Task: estimate the DFT-PBEsol result for VSi2 (I4/mmm).
Answer: density of states within about 0.2 eV of the Fermi level 0.404 states/eV per atom, mean Fermi velocity 5.028 10⁵ m/s and energy relative to the P6422 structure 67.40 meV/atom

Task: estimate the DFT (LDA) result for Ge₂Ga₂Se₅ (P3̄m1, #164) (at a pressure of 2 GPa).
Answer: density of states within about 0.2 eV of the Fermi level 0.203 states/eV per atom

Q: What does DFT-PBEsol give for SrTaP₂Cl (Ima2, #46) (ε_biax = +3.6% in the (001) plane) (remark: doubtful)?
A: The density of states within about 0.2 eV of the Fermi level is 0.082 states/eV per atom.

Q: What does DFT-PBEsol give for Ti₂HfCN₂ (Imm2, #44)?
A: The density of states within about 0.2 eV of the Fermi level is 0.359 states/eV per atom.

Task: estimate the DFT-PBE result for MoNi₄ (I4/m, #87) (+1.5% biaxial strain in (001), no Poisson relaxation).
Answer: density of states within about 0.2 eV of the Fermi level 1.089 states/eV per atom, energy relative to the unstrained cell 7.033 meV/atom and mean in-plane stress, positive in tension 6.569 GPa

Q: What does DFT-PBEsol give for TaWMo₂N₄ (P3m1, #156) (ε = -1.5% along [0001], all other strain components zero)?
A: The density of states within about 0.2 eV of the Fermi level is 0.341 states/eV per atom, the energy relative to the unstrained cell is 6.247 meV/atom and the uniaxial stress, positive in tension is -12.36 GPa.

Task: estimate the DFT-r2SCAN result for NiCu₅ (P4/mmm, #123) (uniaxial strain ε = +1% along [100]).
Answer: density of states within about 0.2 eV of the Fermi level 0.427 states/eV per atom

Task: estimate the DFT-PBE result for PrRh₃C₂ (P6/mmm, #191) (remark: doubtful).
Answer: density of states within about 0.2 eV of the Fermi level 1.319 states/eV per atom

Task: estimate the DFT-PBEsol result for Fe₅Co₂ (Fmmm, #69) (ε_biax = +0.8% in the (001) plane) (remark: doubtful).
Answer: density of states within about 0.2 eV of the Fermi level 0.832 states/eV per atom

Q: What does DFT-PBE give for Ru3HgC (Pm-3m) (remark: doubtful)?
A: The density of states within about 0.2 eV of the Fermi level is 1.300 states/eV per atom.

Task: estimate the DFT-PBE result for PtAgCu₄ (Pm, #6) (lattice parameters set to NiAgCu₄ values).
Answer: density of states within about 0.2 eV of the Fermi level 0.305 states/eV per atom

Q: What does WC give for Cr2HfTiN4 (P2/m)?
A: The density of states within about 0.2 eV of the Fermi level is 0.258 states/eV per atom, the spin polarisation near the Fermi level is -68.57 % and the largest spin moment on one atom is 2.178 μB.